{"compound": "Ca₉Co₄O₂₄Y₃", "space_group": "#1", "method": "HSE", "largest magnitude of the magnetisation integrated over one Co-centred atomic sphere [Bohr magnetons]": 1.75, "largest magnitude of the magnetisation integrated over one O-centred atomic sphere [Bohr magnetons]": 0.48}
{"compound": "As₃NTi₅", "space_group": "#193", "method": "r²SCAN", "imaginary part of the interband dielectric function at 0.5 eV": 62, "imaginary part of the interband dielectric function at 0.75 eV": 47, "imaginary part of the interband dielectric function at 1 eV": 38, "imaginary part of the interband dielectric function at 1.25 eV": 38, "imaginary part of the interband dielectric function at 1.5 eV": 29, "imaginary part of the interband dielectric function at 2 eV": 17}
{"compound": "GeRh₂Zr", "space_group": "#63", "method": "r²SCAN", "ρλ figure of merit along the worst transport axis [×10⁻¹⁶ Ω m²]": 21.5}
{"compound": "AgMg₂Zn₃", "space_group": "#166", "method": "r²SCAN", "real part of the dielectric function at 633 nm": -21, "imaginary part of the dielectric constant at a wavelength of 633 nm": 29}
{"compound": "CuIn₄Ti₅", "space_group": "#123", "method": "r²SCAN", "density ρ [g/cm³]": 6.99}
{"compound": "CrO₆TiV₂", "space_group": "#146", "method": "r²SCAN + SOC", "magnetic anisotropy energy density [MJ/m³]": -0.20, "magnetocrystalline anisotropy (MCA) [meV per magnetic atom]": -0.042}
{"compound": "F₇Fr₃Os", "space_group": "#127", "method": "r²SCAN", "E_form [eV/atom]": -2.55}
{"compound": "C₁₃H₂₈N₂O₁₃", "space_group": "#1", "method": "r²SCAN+rVV10", "dE_g/dP [meV/GPa]": -7.3, "theoretical dE_g/d ln V [eV]": 0.15, "theoretical slope of the minimum direct gap vs. ln(V/V0) [eV]": -0.98, "modulus of hydrostatic compression [GPa]": 21.1}